{"formula": "BaCuAsF", "sg": "P4/nmm", "xc": "GGA-PBEsol", "remark": "without LO-TO splitting", "highest-frequency Γ mode without LO–TO splitting [1/cm]": 256}
{"formula": "orthorhombic AlTaGe", "sg": "Cmcm", "xc": "PET-OMat-S (machine-learned potential)", "remark": "without LO-TO splitting", "highest-frequency Γ mode without LO–TO splitting [1/cm]": 382}
{"formula": "orthorhombic AuAg9", "sg": "Pmmm", "xc": "PET-MAD-S 1.6 (machine-learned potential)", "remark": "without LO-TO splitting", "highest-frequency Γ mode without LO–TO splitting [1/cm]": 154}
{"formula": "BaSrTi2O6", "sg": "P4mm", "case": "-0.8% biaxial strain in the (001) plane", "xc": "GGA-PBEsol", "remark": "without LO-TO splitting", "highest-frequency Γ mode without LO–TO splitting [1/cm]": 755}
{"formula": "monoclinic ordered Mg0.5Zn0.5TeO4", "sg": "P2", "xc": "GGA-PBEsol", "remark": "without LO-TO splitting", "highest-frequency Γ mode without LO–TO splitting [1/cm]": 780}
{"formula": "monoclinic BiLa4As2Te", "sg": "P2/m", "xc": "PET-MAD-S 1.6 (machine-learned potential)", "remark": "without LO-TO splitting", "highest-frequency Γ mode without LO–TO splitting [1/cm]": 147}
{"formula": "monoclinic TaCrV8", "sg": "C2/m", "xc": "MACE-MPA-0 (machine-learned potential)", "remark": "without LO-TO splitting", "highest-frequency Γ mode without LO–TO splitting [1/cm]": 246}
{"formula": "Co3Pt2Pd2Ni", "sg": "P-4m2", "xc": "EAM (force field)", "remark": "without LO-TO splitting", "highest-frequency Γ mode without LO–TO splitting [1/cm]": 258}
{"formula": "orthorhombic AlCu2Co2Ti3", "sg": "Pmm2", "xc": "EAM (force field)", "remark": "without LO-TO splitting", "highest-frequency Γ mode without LO–TO splitting [1/cm]": 299}
{"formula": "tetragonal TiLi2F6", "sg": "P42/mnm", "xc": "GGA-PBEsol", "remark": "without LO-TO splitting", "highest-frequency Γ mode without LO–TO splitting [1/cm]": 700}
{"formula": "tetragonal PdTa5", "sg": "P4/mmm", "xc": "PET-OMAD-S (machine-learned potential)", "remark": "without LO-TO splitting", "highest-frequency Γ mode without LO–TO splitting [1/cm]": 173}
{"formula": "MnFe8Co3Pd4", "sg": "P4mm", "xc": "PET-OMat-S (machine-learned potential)", "remark": "without LO-TO splitting", "highest-frequency Γ mode without LO–TO splitting [1/cm]": 248}
{"formula": "triclinic IFCl2", "sg": "P-1", "xc": "vdW-DF-C09", "remark": "without LO-TO splitting", "highest-frequency Γ mode without LO–TO splitting [1/cm]": 484}
{"formula": "tetragonal Hg2Au2La", "sg": "I4/mmm", "xc": "GGA-PBEsol", "remark": "without LO-TO splitting", "highest-frequency Γ mode without LO–TO splitting [1/cm]": 156}
{"formula": "orthorhombic AlCu4Ag2", "sg": "Imm2", "xc": "EAM (force field)", "remark": "doubtful: it relaxed to a cell whose proportions differ from the given one's by over 8%; without LO-TO splitting", "highest-frequency Γ mode without LO–TO splitting [1/cm]": 259}
{"formula": "KSbF6", "sg": "R-3", "xc": "BLYP+U", "remark": "without LO-TO splitting", "highest-frequency Γ mode without LO–TO splitting [1/cm]": 594}